Calculated properties

Ca₂Ge₃O₈ (110) (C2/m), t_film = 10.3 Å; OFR2; electron affinity 3.25 eV
ZnVO3 (P-1), (001) surface, 5.0 Å film; HSE06 hybrid DFT; electron affinity 3.64 eV
indium telluride In₂Te₅ (C2/m), nanosheet, 1 ML; r²SCAN+D3(BJ)-ATM; electron affinity 3.84 eV
SrCu2SiS4 (I-42m), (100) surface, 9.2 Å film; DFT-LDA; electron affinity 3.47 eV
Cd₄HgS₃Te₂ (010) (Cm), t_film = 6.5 Å; GGA-PBEsol; electron affinity 4.02 eV
rubidium gold cadmium sulfide RbAuCdS₂ (Pcca), (001) facet, t_film = 10.4 Å; HSE06 hybrid DFT; electron affinity 2.60 eV
ordered GaSe₀.₇₅S₀.₂₅ (Cm), nanosheet, 1 ML; r²SCAN+D4 (remark: doubtful); electron affinity 3.64 eV
SrPtO3 (Cmcm), (110) surface, 12.2 Å film; GGA-PBEsol; electron affinity 4.32 eV
CaAlSiH (P3m1), (11-20) surface, 6.2 Å film; DFT-LDA; electron affinity 4.00 eV
KAsF₆ (11-20) (R-3m), t_film = 15.0 Å; GGA-PBEsol; electron affinity 4.24 eV
Sc2Bi2Sb2Te9, neutral Sb-on-Sc antisite (site 1 of 2) in a sheet, 30-atom cell; HSE06 hybrid DFT (remark: doubtful); electron affinity 4.09 eV
lithium chloride LiCl (F-43m), (110) facet, t_film = 15.4 Å; LAK; electron affinity 1.46 eV